Ta(HN(CH3)2)(N(CH3)2)(NH) adsorbed on N-terminated ε-TaN(10-11) by rev-vdW-DF2 (remark: this method missed its lab check) → formation energy (reference phases: Ta(s), CH₄(g), NH₃(g), H₂(g)) -0.44 eV
Si, Cd_Si, charge +1, spin 3/2, about Td symmetry, nucleus: Si with 3 Si at 2.33 Å and 1 Cd at 2.58 Å, 2.58 Å from the atom with the most spin, mean of 4 alike by r2SCAN on HSE06 geometries → Voronoi spin population of the atom 0.266 electrons
clean Si(001)-(2×1) surface, reaction Si2H6(g) → Si2H5* + H* (dissociative adsorption; Si2H5 goes to the Ga atom and H to the Si atom) at the two atoms of one dimer (bare Si and bare Ga), slab model with a 2.36 nm² lateral cell by transition-state theory on r2SCAN+rVV10 (remark: this method missed its lab check on barriers; one fragment hasn't reached its own site) → log10(rate/s⁻¹) per free site from the gas at 1 Torr, 400 °C 2.7, log10(rate/s⁻¹) per free site from the gas at 1 Torr, 600 °C 2.6, log10(rate/s⁻¹) per free site from the gas at 1 Torr, 800 °C 2.6, log10(rate/s⁻¹) per free site from the gas at 1 Torr, 1000 °C 2.6, log10 k_ads→TS (k in s⁻¹) at 400 °C 8.9, log10 k_ads→TS (k in s⁻¹) at 600 °C 9.7
the gas-phase reaction Hf(CH3O)3Cp + cyclo[NHSiH2NHSiH2] → Hf(cyclo[NSiH2NHSiH2])(CH3O)2Cp + CH3OH, second reactant: a molecular model of a silazane ring of two Si; surface modeled: silicon nitride by ωB97X-D3(BJ) → interatomic distance R(Hf-N) of the newly created bond in the first product 2.06 Å, Mayer bond order of the new Hf-N bond in the first product 0.93, Hirshfeld partial charge on the Hf atom of the first product 0.72 e, H–O internuclear separation for the new bond in the second-listed product 0.96 Å, Mayer bond order of the second product's new hydrogen–oxygen bond 0.98
bare W(110) versus 4H-SiC(0001), with one OH on each top Si atom, initial uptake of tetrakis(dimethylamido)hafnium after the inhibitor (dimethylamino)trimethylsilane (100 Pa; a layer with a one-molecule gap in each cell wherever it stays), partial pressure of the precursor: 10 Pa by transition-state theory on optB88-vdW//r2SCAN+rVV10 (no better than guessing on published processes) (remark: r2SCAN+rVV10 missed its lab check on sticking probabilities; first steps on ideal surfaces, not a film's selectivity; this approach missed its lab check on selectivity; uptake on W(110) may be too high; uptake on hydroxylated SiC may be too high) → log₁₀ of the uptake-rate ratio of W(110) to hydroxylated SiC at 150 °C 0.0, log₁₀ of the uptake-rate ratio of W(110) to hydroxylated SiC at 250 °C 0.0, log₁₀ of the uptake-rate ratio of W(110) to hydroxylated SiC at 350 °C 1.0
hydroxylated α-cristobalite SiO₂(101) (single silanols, 4.9 OH/nm²), band of the Si-O stretch of OH bonded to Si (mixed with the motion of the slab's own bonds; bend of OH bonded to Si; one mode per cell) at the reacting site before the step O-HfCl3* + N2H4 → O-HfCl2(NHNH2)* + HCl (earlier: HfCl4 binds at O-H and loses Cl as HCl), computational cell 1.6 nm² in area by PBEsol → avg. bond length (stretching bonds) 1.628 Å
bixbyite In₂O₃, V_In–Ti_In complex, lowest-energy configuration for each charge state by HSE06 (remark: not checked against measurements) → formation enthalpy change ΔHf of the defect (q = -2, EF = E_VBM) at -1.5% hydrostatic volumetric strain -30 meV, formation enthalpy change ΔHf of the defect (q = -2, EF = E_VBM) at +1.5% hydrostatic volumetric strain 9 meV, ΔEf at -2% biaxial strain in the (001) plane, lowest-energy defect orientation, q = -2, EF = E_VBM -243 meV, ΔEf at +2% biaxial strain in the (001) plane, lowest-energy defect orientation, q = -2, EF = E_VBM -196 meV, formation enthalpy change of the defect in charge state -2 with uniaxial loading along [110] to -1% strain, preferred orientation, Fermi energy at the valence-band edge -58 meV, formation enthalpy change of the defect in charge state -2 with uniaxial loading along [110] to +1% strain, preferred orientation, Fermi energy at the valence-band edge -37 meV
gas-phase reaction GaMe2(NHtBu) → GaMe2(NH2) + Me2C=CH2 by CCSD(T)//PBE0-D3(BJ) (remark: not checked against measurements) → reaction enthalpy at 298 K 61.3 kJ mol⁻¹
surface reaction N₂O(ads) → N₂(ads) + O(ads) on Ru(0001) precovered with 1.9 ethylcyclopentadienyl groups per nm², slab area 1.59 × 10⁻¹⁴ cm² per cell by rev-vdW-DF2 (remark: this method missed its lab check on clean surfaces' barriers; the barrier may be too high, as the path starts above the reactants' lowest state; the saddle has no imaginary mode on a rigid slab; the saddle is mainly another motion than the bond's breaking) → reaction barrier measured from the adsorbed reactant 0.58 eV, reverse activation barrier from the separately adsorbed products 3.06 eV, ETS relative to the gas-phase reactant -1.00 eV
C in Fd-3m, Ar migration by the interstitial mechanism, path: the lowest for long-range travel, charge 0 by r2SCAN (remark: this method missed its lab check) → pressure derivative of the migration barrier, dE_m/dP 1.2 Å3, lowest slope of migration energy vs. tensile biaxial strain in the (001) plane among hop orientations -138 meV/%, maximum ∂Em/∂ε_biax over orientations, (001) plane, tensile strain positive 92 meV/%, min. dE_m/dε over orientations (uniaxial stress ∥ [110], tensile ε > 0) -317 meV/%, largest (most positive) strain coefficient of the migration energy among orientations, under uniaxial tension along [110] 353 meV/%
a-InGaZnO₄ obtained at a quenching rate of 3 K ps⁻¹, O atom (bonded to 2 In and 1 Zn at 1.95 to 2.10 Å), quenched structure 8, no defects by LAK on r2SCAN geometries (remark: such values missed their lab check; a learned potential made the glass; the sign means little, as η is near 1) → ¹⁷O quadrupole coupling constant (C_Q) -2.72 MHz
vapor-phase ligand metathesis of Zn(C₂H₅)₂ with Si₂H₆ giving ZnH(C₂H₅) and CH₃CH₂SiH₂SiH₃ by ωB97M-V//ωB97X-D3(BJ) → Eckart-barrier tunneling enhancement factor at the highest saddle point at 100 °C 1.1, Eckart-barrier tunneling enhancement factor at the highest saddle point at 200 °C 1.1, Eckart-barrier tunneling enhancement factor at the highest saddle point at 300 °C 1, Eckart-barrier tunneling enhancement factor at the highest saddle point at 400 °C 1
reaction Mo(acac)3(g) + 9/2 N2H4(g) → Mo(s) + 9 HCN(g) + 6 CO(g) + 15 H2(g), acac: acetylacetonate by r2SCAN+rVV10//rev-vdW-DF2 (remark: this method missed its lab check, putting depositions too far uphill) → ΔE_elec of reaction 24.32 eV, reaction free energy ΔG(T = 200 °C, pi = 1 bar for each gas) 3.53 eV, reaction free energy ΔG(T = 300 °C, pi = 1 bar for each gas) 0.09 eV, reaction free energy ΔG(T = 400 °C, pi = 1 bar for each gas) -3.39 eV
orthorhombic antipolar HfO₂ (space group No. 61, Pbca) containing magnesium on 3.12% of its cation sites and charge-balancing oxygen vacancies on 1.56% of its O sites, +3% biaxial strain relative to the polar phase's (111) plane, lowest-energy orientation for this phase, one Hf₃₁MgO₆₃ SQS cell by r2SCAN (remark: not checked against measurements) → film energy relative to the polar orthorhombic phase (Pca2_1) film 8.4 meV per formula unit
reaction 2 NiCp(NO)(g) + SiCl4(g) + 8 H2(g) → Ni2Si(s) + 2 CpH(g) + 4 HCl(g) + 2 NH3(g) + 2 H2O(g) by rev-vdW-DF2 (remark: this method missed its lab check, putting depositions too far uphill) → ΔE_elec of reaction -5.05 eV, reaction free energy ΔG(T = 200 °C, pi = 1 bar for each gas) -4.10 eV, reaction free energy ΔG(T = 300 °C, pi = 1 bar for each gas) -4.12 eV, reaction free energy ΔG(T = 400 °C, pi = 1 bar for each gas) -4.11 eV
CHNH* → CH* + NH* on the Si-terminated TiSi(210) surface (b < c < a) by r2SCAN+rVV10//rev-vdW-DF2 (remark: the same calculation in rev-vdW-DF2 missed its lab check) → reaction barrier measured from the adsorbed reactant 0.87 eV
clean (111) surface of Rh, reaction OH* → O* + H* (ligand's decomposition on a metal; following H2O → OH* + H), slab model with a 0.99 nm² lateral cell by r2SCAN+rVV10 (remark: r2SCAN+rVV10's magnetism here may be an artefact) → ZPVE correction to the activation barrier -0.20 eV, change in zero-point energy on reaction -0.11 eV
the reaction SiCl2CH3* → CH3* + SiCl2* on Si-terminated TaSi2(10-12) by harmonic transition-state theory on optB88-vdW//rev-vdW-DF2 (remark: the same calculation in rev-vdW-DF2 missed its lab check on barriers) → 200 °C forward rate constant, log10(k/s⁻¹) 3.2, 300 °C forward rate constant, log10(k/s⁻¹) 4.8, 400 °C forward rate constant, log10(k/s⁻¹) 5.9, log10(k_rev/s⁻¹) at 300 °C, per site at unit coverages 6.2
zinc-blende SiGe in F-43m, interstitial Ge, an ordered alloy, charge +2 by r2SCAN (remark: such values missed their lab check; one k-point can split like atoms by about 0.3 eV; the frozen core may make Si's shifts 10 to 20% too large) → Si 2p core-electron binding energy shift ΔCEBE referenced to defect-free bulk (initial-state model, mean of 4 atoms at a distance of 2.5 Å from the defect centre) 0.91 eV, Si 2p core-electron binding energy shift ΔCEBE referenced to defect-free bulk (initial-state model, mean of 5 atoms at a distance of 4.6 Å from the defect centre) 0.48 eV
TiF₄(ads) on β-Si₃N₄(0001), surface termination 6.0 NH₂/nm² + 6.0 NH/nm², adsorbed as the whole molecule, 0.67 per square nanometre by r2SCAN+rVV10 → shortest Ti_ads–N_surf bond distance 2.13 Å, minimum H-bond length, surface N-H···F (H···acceptor distance) 2.17 Å, largest change in d(Ti–F) from the free to the adsorbed molecule 0.084 Å
[CoF₃(H₂O)₃]- in aqueous media, octahedral, S = 3/2 by B3LYP-D4/C-PCM with 12 explicit outer waters → average cobalt–fluorine bond length 2.076 Å, mean Co–O(water) bond distance 2.159 Å, number of solute–H···OH₂ hydrogen bonds to the outer waters 6, count of accepted hydrogen bonds from outer-sphere water 9
surface decomposition of SiF₄* to SiF₃* + F* on the Si termination of NbSi₂(10-12) by optB88-vdW//rev-vdW-DF2 (remark: the same calculation in rev-vdW-DF2 missed its lab check) → reaction barrier measured from the adsorbed reactant 0.65 eV, ETS relative to the gas-phase reactant 0.35 eV
dissociative attachment process e + SiCl₂BrI → Br + SiCl₂I⁻ in the gas phase by CCSD(T)//ωB97X-D3(BJ) (remark: not checked against measurements) → thermochemical threshold at 0 K 0.72 eV
amorphous form of Ga₂O₃, Ga atom (neighbours O at 1.92, 1.94, 1.98 and 2.02 Å; H at 1.58 Å; nearest metal Ga at 3.00 Å; 1.58 Å from the defect) at interstitial H (charge -1; as H on metal; nearest metals Ga at 1.6 Å, Ga at 2.5 Å, Ga at 2.6 Å, Ga at 2.8 Å and Ga at 3.7 Å) by LAK on r2SCAN geometries (remark: such values missed their lab check; a learned potential made the glass; usually not the lowest form at this charge; includes a lasting rearrangement of the glass) → ⁷¹Ga quadrupolar coupling constant C_Q -34.5 MHz, EFG asymmetry parameter η 0.59
lone Ru atom on a free-standing graphene membrane with a 21.8° tilt grain boundary consisting of pentagons and heptagons by r2SCAN+rVV10 (remark: this method missed its lab check) → adsorption energy at the most stable site, relative to the isolated atom (positive = bound) 1.72 eV, energy of the transition state for crossing the sheet, with the free atom as zero 3.09 eV, lowest-energy-site energy with respect to bulk ruthenium 4.95 eV, energy of the penetration transition state referenced to bulk Ru 9.76 eV, relative energy of the deepest site (zero: adatom on pristine sheet) -0.28 eV, energy relative to an adatom on the pristine sheet at the transition state for passing through 4.52 eV
one Ar atom on free-standing monolayer 1H-MoS2 with two neighbouring S vacancies in the upper face by RPBE-D3(0) on r2SCAN+rVV10 geometries (remark: r2SCAN+rVV10 missed its lab check on the few such cases measured) → adsorption energy (in its physisorption well on the upper side, negative if bound) -0.128 eV
VAl₃(110) surface in No. 139, outer planes as cut: AlV/Al2/AlV/Al2 at depths of 0.0/1.3/2.7/4.0 Å, axes: 3.8 × 3.8 × 8.3 Å by r2SCAN+rVV10//rev-vdW-DF2 (remark: not checked against measurements) → work function 4.45 eV
W in No. 229, W-site Ge impurity at the mixed dislocation (b = 1/2⟨111⟩, character angle 71°), b = 1/2⟨111⟩, ξ ∥ ⟨111⟩, (110) glide plane, defect repeated periodically every 8.2 Å along the line by PBEsol (remark: the same calculation in r2SCAN missed its lab check) → binding energy to the dislocation (positive = attractive) 1.19 eV
MoSi2-type Ti₂Zn in No. 139 by rev-vdW-DF2 (remark: not checked against measurements) → harmonic formation enthalpy at 298 K -0.164 eV/atom
gas-phase reaction AsF3 + NH3 → AsF2(NH2) + HF by PBE0-D3(BJ) (remark: not checked against measurements; the barrier from the reactants' complex may be much higher) → Δ‡H (one step, 298 K, from separated reactants) 44.0 kJ mol⁻¹, ΔS^‡ of the elementary step at 298 K and 1 bar, vs. separated reactants -142 J/(mol K)
monoclinic HfO₂(001) ALD starting surface with 7.6 bridging hydroxyls (OH) per nm², reaction O-H* + O-Hf(NMe2)3* → (O)2Hf(NMe2)2* + HNMe2 (later ligand exchange; following O-H* + Hf(NMe2)4 → O-Hf(NMe2)3* + HNMe2; the grafted Hf is bonded to two O and one OH of the surface), slab model with a 1.06 nm² lateral cell by RPBE//r2SCAN+rVV10 (remark: not checked against measurements) → overall reaction energy, products separated -0.58 eV, surface reaction energy excluding product desorption -0.73 eV, desorption energy E_des (gaseous product) 0.15 eV
hexagonal La₂O₃, Fᵢ by r2SCAN with HSE06 band edges (remark: a lower state may be missing) → lowest value of q among the stable charge states -1 e